Calculations on SnSrBaO₄ in Cmcm with rigid-ion Morse (force field) yield an atomic volume of 15.7 Å^3/atom.
With DFT (r2SCAN), we obtain for Hf2PtGe2 in C2/m an electronic DOS in a window of about ±0.4 eV centered on the Fermi energy of 0.386 states/eV per atom.